Calculated properties

1. ordered Hg0.2Cd0.8Te (R3m, no. 160): r²SCAN+rVV10 mean atomic volume 34.6 Å3/atom
2. SrMn3O4(331) surface (P-43m, no. 215): r²SCAN+U (remark: may be polar) surface energy 0.97 J/m²